With HSE06 (relaxed in HSE06), we obtain for fluorine substituting for oxygen in amorphous indium gallium zinc oxide (In:Ga:Zn = 2:1:2) (relative to half a molecule each of F2 and O2, electron chemical potential at the CBM, O site with original nearest neighbours Ga at 1.78, 1.91 Å and In at 2.15 Å) (remark: a learned potential made the glass; not checked against measurements; one site in one model; the glass itself moved as HSE06 relaxed it) a formation energy in charge state +1 of -1.08 eV and a formation energy in charge state -1 of 1.21 eV. With r2SCAN+rVV10//rev-vdW-DF2, we obtain for HCO adsorbed on Mo(110) with a precoverage of 1.7 (CH3)3CN nm⁻² (A = 1.75 nm²) (remark: the same calculation in rev-vdW-DF2 missed its lab check on clean surfaces) an E_f [CH4(g)/H2O(g)/H2(g) reference] of 0.15 eV. With HSE, we obtain for interstitial H atom in the vicinity of the a-Al2O3/a-In3GaZn2O8 interface (2.5 Å into the amorphous In3GaZn2O8 from interface 1, bonded to 1 O at charge +1, bonded to 1 O at charge -1, Fermi level at the VBM of amorphous In3GaZn2O8, against H2 molecules) (remark: one site in one model; not checked against measurements) a defect formation energy in charge state +1 of -3.29 eV. Calculations on Mo(HF)NF2(ads) on β-Mo2N(001) (Mo/N-term.) with r2SCAN+rVV10//rev-vdW-DF2 (remark: the same calculation in rev-vdW-DF2 missed its lab check) yield an E_form using solid Mo and HF, NH3 and H2 gases as references of -3.26 eV. With optB88-vdW//rev-vdW-DF2, we obtain for adsorbed BH2 on Ru(0001) with preadsorbed Cl at 5.9 atoms/nm² (A = 1.02 nm²) (remark: the same calculation in rev-vdW-DF2 missed its lab check on clean surfaces) a formation energy ΔE_f with respect to gaseous BH3 and H2 of -1.92 eV and a shift in adsorption energy vs. the clean surface (positive if weaker) of 0.18 eV. With rev-vdW-DF2, we obtain for Si-terminated hexagonal MoSi2(10-11) with adsorbed COOH (remark: this method missed its lab check; the surface itself rearranges) an E_f [H2O(g)/CH4(g)/H2(g) reference] of 1.19 eV. Calculations on CHCHCHCC adsorbed on θ-CuAl2(001) with Al termination with optB88-vdW//rev-vdW-DF2 (remark: the same calculation in rev-vdW-DF2 missed its lab check) yield a formation energy ΔE_f with respect to gaseous CH4 and H2 of 6.08 eV. Calculations on a peroxide defect formed by hole self-trapping (charge state +2) in low-density a-InGaZnO4 (4.75 g/cm³) (mean of sites at the valence band edge, Fermi level at the conduction band edge, with respect to the perfect film) with DD-PBE0 (remark: a learned potential made the glass; not checked against measurements, and a related check on crystals missed) yield a formation energy in charge state +2 of 5.12 eV. With rev-vdW-DF2, we obtain for SiN(CH3)2/Ti5Si3(0001) with mixed Si/Ti termination (remark: this method missed its lab check; the program warned about an electronic state) a ΔE_form (ref. CH4(g), NH3(g), SiH4(g), H2(g)) of 0.02 eV. Calculations on one extra H2O molecule (intact or dissociated into two OH groups) in amorphous In-Ga-Zn-O (In:Ga:Zn = 2:3:1) (at a site beside a void where it rests at charge 0 as two hydroxyls, with O bonded to Ga at 1.85 Å, Ga at 2.09 Å, and O bonded to Ga at 1.91 Å, Zn at 2.09 Å, Fermi level at the conduction band minimum, against water vapour) with HSE (remark: a learned potential made the glass; not checked against measurements, and a related check on crystals missed; without dispersion; one site in one model) yield a formation energy in charge state 0 of -0.55 eV. Calculations on CH2CCHC/NiSi(111) with mixed Ni/Si termination with r2SCAN+rVV10//rev-vdW-DF2 (remark: the same calculation in rev-vdW-DF2 missed its lab check) yield a formation energy ΔE_f with respect to gaseous CH4 and H2 of 4.91 eV. With DD-PBE0, we obtain for nitrogen substituting for oxygen in amorphous indium gallium zinc oxide (In:Ga:Zn = 3:2:1) (at an O site originally bonded to Ga at 1.88 Å, Zn at 2.15 Å, In at 2.17 Å, Ga at 2.25 Å, Fermi level at the conduction band minimum, against ½N2 and ½O2) (remark: a learned potential made the glass; not checked against measurements, and a related check on crystals missed; one site in one model) a formation energy in charge state +1 of 6.15 eV and a formation energy in charge state -1 of 3.00 eV. Calculations on the Ti(N(CH3)2)Cl2 surface species on the Al-terminated (110) facet of Al3Ti with RPBE//rev-vdW-DF2 (remark: the same calculation in rev-vdW-DF2 missed its lab check) yield a formation energy with Ti(s), CH4(g), NH3(g), HCl(g) and H2(g) as reference species of -1.36 eV. Calculations on RhOCp adsorbed on Rh(211) with RPBE//rev-vdW-DF2 (remark: the same calculation in rev-vdW-DF2 missed its lab check; a bond is so stretched that an adsorbate may be little more than its pieces) yield an E_form using solid Rh and CH4, H2O and H2 gases as references of 6.04 eV. Calculations on a-In-Ga-O (In:Ga = 1:5) containing an O_i defect (at a site where it rests at charge 0 as a peroxide ion, with O bonded to Ga at 1.88 Å, In at 2.13 Å, and O bonded to Ga at 1.86 Å, Fermi level at the conduction band minimum, against ½O2) with HSE (remark: a learned potential made the glass; not checked against measurements, and a related check on crystals missed; one site in one model) yield a formation energy in charge state 0 of 1.02 eV. Calculations on SiClCH3 adsorbed on Cu(111) with optB88-vdW//rev-vdW-DF2 (remark: the same calculation in rev-vdW-DF2 missed its lab check) yield a ΔE_form (ref. CH4(g), SiH4(g), HCl(g), H2(g)) of -1.03 eV. With HSE, we obtain for F on O's site in amorphous In-Zn oxide (In:Zn = 1:5) (at an O site originally bonded to Zn at 1.98 Å, Zn at 2.01 Å, In at 2.16 Å, In at 2.23 Å, Fermi level at the conduction band minimum, against ½F2 and ½O2) (remark: a learned potential made the glass; not checked against measurements; one site in one model; in a larger cell the conduction band may take its electrons) a formation energy in charge state -1 of 0.80 eV. With HSE, we obtain for interstitial Cl in a non-crystalline In-Ga-Zn mixed oxide (In:Ga:Zn = 1:4:1 by moles of metal) (where at net charge -1 it sits as a chloride ion forming a 2.40 Å Cl–Ga bond plus 2.63 Å and 2.91 Å Cl–In bonds, electron chemical potential at the CBM, referred to (1/2)Cl2) (remark: a learned potential made the glass; not checked against measurements; one site in one model) a formation energy in charge state -1 of -0.84 eV. Calculations on iPr-amd adsorbed on Si-terminated CoSi2(111) (iPr-amd: N,N'-diisopropylacetamidinate) with rev-vdW-DF2 (remark: this method missed its lab check) yield an E_f [CH4(g)/NH3(g)/H2(g) reference] of 5.25 eV. With r2SCAN+rVV10//rev-vdW-DF2, we obtain for ZnCl_ads on iridium (111) (remark: the same calculation in rev-vdW-DF2 missed its lab check) a formation energy w.r.t. Zn(s) + HCl(g) + H2(g) of -1.90 eV. Calculations on the Si-terminated TiSi(210) slab with CCHCHCHCC adsorbed (bulk axes b < c < a) with RPBE//rev-vdW-DF2 (remark: the same calculation in rev-vdW-DF2 missed its lab check) yield a formation energy ΔE_f with respect to gaseous CH4 and H2 of 9.43 eV. Calculations on C* on N/Ti-terminated TiN(100) with r2SCAN+rVV10//rev-vdW-DF2 (remark: the same calculation in rev-vdW-DF2 missed its lab check) yield a formation energy ΔE_f with respect to gaseous CH4 and H2 of 3.34 eV. Calculations on near-interfacial V_O in an amorphous HfO2/InGaZn4O7 bilayer, both layers amorphous (4.3 Å from interface 1 in a-HfO2, coordinated by 3 Hf, E_F at the a-InGaZn4O7 VBM, chemical potential referenced to O2 molecules) with HSE (remark: one site in one model; not converged with the cell's size; a lower structure may be missing; not checked against measurements) yield a defect formation energy in charge state +2 of -2.36 eV. With r2SCAN+rVV10//rev-vdW-DF2, we obtain for SiF surface species on an WSi2(112) slab (tetragonal, Si-terminated) (remark: the same calculation in rev-vdW-DF2 missed its lab check; the surface itself rearranges) an E_f [HF(g)/SiH4(g)/H2(g) reference] of -1.39 eV.